DFT results

PbAg2S3 (Cmc2_1) by N12-SX (remark: doubtful: the gap is so narrow that the bands may be crossed or inverted) → theoretical band gap 0.09 eV
Y3PdZn2 (P4/mmm) by r2SCAN → theoretical band gap 0.00 eV
Fe3PdPt (I4mm) by HSE06 → theoretical band gap 0.00 eV
CrVMoTaC2 (Pm), m/n superlattice, m = 1, n = 1 by r2SCAN → theoretical band gap 0.00 eV